First-principles data

monoclinic HfO2 in P21/c, Ta on Hf's site next to Zr on Hf's site; HSE06; net spin moment at charge +1 0 Bohr magnetons; net spin moment at charge 0 1 Bohr magnetons; net spin moment at charge -1 2 Bohr magnetons